Calculated properties

La2TiAu4O2 in Cmcm / r2SCAN / net moment: 0.00 μB per atom
monoclinic Au2 Ge1 Mo1 O6 in C2 / r2SCAN / net moment: 0.00 μB per atom